bare Ir(111), surface Ir atom (bonded to 9 Ir, and to O of the adsorbate; 0.1 Å above the adsorbate-free surface's top heavy atom) beside intact adsorbed SiMe3(OMe), coverage 0.98 per nm²; RPBE ΔSCF on r2SCAN+rVV10 geometries (remark: its lab check passed, but had no case like this); Ir 4f7/2 binding energy (referenced to the Fermi level, calibrated to one measured line): 60.50 eV; Ir 4f7/2 binding energy shift relative to the substrate peak: -0.31 eV